Computed values

tetragonal LaScAs2O8 (I-4m2, no. 119) by PBEsol → E_mix (ref. LaAsO4 and ScAsO4, both I41/amd) 73.21 meV/atom